DFT results

Stillinger-Weber (force field) run on Hg4Zn6SeSTe8 [#8] finished: polycrystalline transverse sound velocity = 1.669 km s⁻¹, Debye temperature from elastic wave velocities = 181.6 K
hybrid DFT (HSE06) run on H2MnOCl2(100) surface [#62], 4.4 Å thick layer finished: magnetic moment per atom = 0.8 μB per atom